Computed values

HSEsol predicts that zinc-blende magnesium sulphide has an enthalpy of formation of -1.6 eV/atom. In experiments on MgS (niningerite, Fm-3m), the formation enthalpy is -348 kJ/mol (298.15 K).
DFT-r2SCAN predicts that rhombohedral Ni<sub>3</sub>In<sub>2</sub>Se<sub>2</sub> (space group R-3m) has a bulk modulus K of 80 GPa.
DFT-r2SCAN predicts that monoclinic SiB<sub>2</sub>O<sub>5</sub> (space group C2) has a calculated density of 2.78 g cm⁻³, an energy relative to competing phases of 74 meV atom⁻¹ and an atomization energy per atom of 6.56 eV/atom.
r²SCAN+U predicts that monoclinic TlCuO (space group P2<sub>1</sub>/c) has a Debye sound velocity of 1.00 km/s, a maximum sound velocity over all directions of 2.50 km/s, a minimum sound velocity over all directions of 0.53 km/s, a Z<sub>ac</sub> (polycrystalline) of 17.2 MRayl and a Cahill–Watson–Pohl κ<sub>L</sub>,min at room temperature of 0.30 W m-1 K-1.
DFT-r2SCAN predicts that rhombohedral Lu<sub>3</sub>BN (space group R-3m) has an enthalpy of formation of -1.0 eV/atom.
r²SCAN, at 300 K with vibrations predicts that rhombohedral magnesium cobaltite (space group R3m) has a r2SCAN volume at room temperature including vibrational effects of 9.67 Å^3/atom.
r²SCAN, for the best-conducting or the mean polarisation predicts that C14 Laves phase CaCd<sub>2</sub> has a lowest plasmon energy (best-conducting or mean polarization) of 8.96 eV.
DFT-r2SCAN predicts that monoclinic BaSbTe<sub>3</sub> (space group P2<sub>1</sub>/c) has a computed energy gap of 0.0 eV.
DFT-r2SCAN gives Ni3CuAl5 (space group R3m) a V/N of 13 Å^3/atom.
r²SCAN+rVV10 gives hexagonal ScNb<sub>3</sub>Se<sub>6</sub> (space group P6<sub>3</sub>22) a calculated density of 6.26 g cm⁻³, an energy relative to competing phases of -37 meV atom⁻¹ and an atomization energy per atom of 5.39 eV/atom.
DFT-r2SCAN predicts that the (110) surface of RuP4 (space group C2/c) (remark: may be polar) has a specific surface energy of 1.4 J/m^2.
DFT-r2SCAN predicts that triclinic KNa<sub>5</sub>AlAs<sub>3</sub> (space group P-1) has a calculated density of 2.76 g cm⁻³ and an atomization energy per atom of 2.45 eV/atom.